Simulation summary

r2SCAN+rVV10 run on orthorhombic CaAg (010) grown on rhombohedral AlF3 (0001) (remark: this method failed a lab check: work of separation) finished: interfacial work of separation = 1.29 J/m2
r2SCAN+rVV10 with HSE06 band edges run on F-43m GaSb(100) on Fm-3m CaSe(100), fit 2 finished: valence band step from CaSe to GaSb = 1.96 eV, conduction band step from CaSe to GaSb = -0.272 eV
r2SCAN+rVV10 run on tetragonal Nb3B2 (111) grown on high-temperature BaGeO3 (001) finished: closest atomic contact across the interface = 2.00 Å, interface dipole = 1.52 eV
r2SCAN+rVV10 run on Fm-3m Ir(110) on P3121 Te(10-10) finished: closest atomic contact across the interface = 2.55 Å, interface dipole = 0.359 eV
r2SCAN+rVV10 run on cubic TiN (100) grown on tetragonal SrHBr (001) (remark: this method failed a lab check: work of separation) finished: interfacial work of separation = 0.404 J/m2
r2SCAN+rVV10 run on Ga4SiO8 (C2/m, No. 12) finished: DFT (r2SCAN+rVV10) work of adhesion to the nickel (111) surface = 0.73 J/m2
r2SCAN+rVV10 run on P63mc InN(10-10) on P4/nmm SrTiN2(001) finished: interfacial work of separation = 1.09 J/m2, closest atomic contact across the interface = 2.34 Å, interface dipole = 2.05 eV
r2SCAN+rVV10 run on body-centered cubic W (100) grown on cubic TiC (100), fit 2 finished: interfacial work of separation = 5.98 J/m2, closest atomic contact across the interface = 2.06 Å, work function of W minus that of TiC = -0.270 eV
r2SCAN+rVV10 run on hexagonal GaN (10-10) grown on rhombohedral Al2O3 (01-12) finished: interfacial work of separation = 1.27 J/m2, closest atomic contact across the interface = 1.93 Å, interface dipole = 0.285 eV
r2SCAN+rVV10 with HSE06 band edges run on Cmcm TiSi2(010) on I41/a BaWO4(001) (remark: this method failed a lab check: a barrier's change between two metals on one substrate) finished: electron Schottky barrier = 1.51 eV, hole Schottky barrier = 4.71 eV
r2SCAN+rVV10 run on P63/mmc Zr(10-10) on Pnma PdSi(101) finished: interfacial work of separation = 3.39 J/m2, closest atomic contact across the interface = 2.64 Å, work function of Zr minus that of PdSi = -1.12 eV
r2SCAN+rVV10 run on orthorhombic CdP2 (100) grown on cubic SrTiO3 (110) finished: interfacial work of separation = 0.830 J/m2, closest atomic contact across the interface = 2.22 Å, interface dipole = 0.423 eV